First-principles data

Crystal	Space group	Case	Functional	ΔE$_{sub}$ [eV]
hexagonal PdPtSn	P$\bar{6}$2m	substitutional aluminum on the tin site (next to 6 Pd and 3 Pt), 1 of 9 replaced	DFT (r2SCAN)	-0.93